DFT results

Formula, System, Functional, Remark, Result
Mo_4/ML-MoS2 (ML = monolayer), lowest-energy non-flat-lying structure, r²SCAN+rVV10, -, "shortest Mo-Mo distance in the cluster 2.15 Å; distance to the nearest surface S atom 2.28 Å; Bader charge transfer from the cluster to the support (positive when the cluster loses electrons) 1.57 e; net spin magnetisation of the cluster by Hirshfeld partitioning 0.0 μ_B; adhesion energy of the cluster to the support, without cluster relaxation energy (positive = attractive) 5.44 eV"
"Mo_2 on F-terminated TiN(111), F filling every site of the next N layer", lowest-energy non-flat-lying structure, r²SCAN+rVV10, an idealized termination, "shortest Mo-Mo distance in the cluster 1.99 Å; distance to the nearest surface F atom 2.59 Å; Bader charge transfer from the cluster to the support (positive when the cluster loses electrons) 0.40 e; net spin magnetisation of the cluster by Hirshfeld partitioning 0.5 μ_B; adhesion energy of the cluster to the support, without cluster relaxation energy (positive = attractive) 0.35 eV"